r²SCAN+rVV10 gives the reaction O-H* + SiI4 → O-SiI3* + HI (first ligand exchange) on amorphous SiO2 with 4.1 OH per nm² (1.45 nm² cell) (remark: one patch of a glass that a learned potential made) a zero-point correction to the activation barrier (from the adsorbed state) of -0.03 eV, a zero-point correction to the transition-state energy (relative to the separated reactants) of -0.02 eV, a zero-point correction to the adsorption energy before reaction of 0.01 eV and a zero-point correction to the reaction energy (from the separated reactants to the separated products) of -0.15 eV.

r²SCAN+rVV10 gives the etch step (*Si)2(*SiH)SnH + H2O2(g) → (*Si)(*SiH)SnH(OH) + *Si(OH) (H2O2 breaking the Sn-Si back bond; Sn in place of the reacting Si atom) on (2×1)-reconstructed Si(100) surface with each dimer atom capped by a single H (supercell cross-section 1.18 nm²) (remark: its electronic state is in doubt; the saddle may be that of another motion) a zero-point correction to the activation barrier (from the adsorbed state) of -0.10 eV and a zero-point correction to the transition-state energy (relative to the separated reactants) of -0.06 eV.